Simulation summary

a-Ta–Ti–Ga–O (25.3 at.% Ta, 2.4 at.% Ti, 1.8 at.% Ga and 70.6 at.% O) by r²SCAN+rVV10 (remark: a learned potential made the glass) -> density 6.882 g/cm³, Young's modulus 79.183 GPa, mean coordination of the cations 5.410, mean bond length 1.940 Å, formation energy -2.979 eV/atom
a-Sn–Ga–Zn–O (22.6 at.% Sn, 11.5 at.% Ga, 1.8 at.% Zn and 64.2 at.% O) by r²SCAN+rVV10 (remark: a learned potential made the glass) -> density 6.27 g/cm³
a-GeTeSe (atomic ratio Ge:Te:Se = 5:47:48) by r²SCAN+rVV10 (remark: a learned potential made the glass) -> density 5.04 g/cm³
amorphous Si58Ta28Al14 oxynitride with 22% N by a learned potential -> density 4.048 g/cm³, number density 69.998 atoms/nm³, mean coordination of the cations 4.293
a-SbSe (atomic ratio Sb:Se = 57:43) by r²SCAN+rVV10 (remark: a learned potential made the glass) -> density 5.59 g/cm³
a-GaGeAsSe (atomic ratio Ga:Ge:As:Se = 6:14:18:62) by r²SCAN+rVV10 (remark: a learned potential made the glass) -> density 4.35 g/cm³
amorphous Si89Mg11 oxide by r²SCAN+rVV10 (remark: a learned potential made the glass) -> density 2.31 g/cm³
a-AgSbTeSe (atomic ratio Ag:Sb:Te:Se = 23:23:27:27) by r²SCAN+rVV10 (remark: a learned potential made the glass) -> density 6.28 g/cm³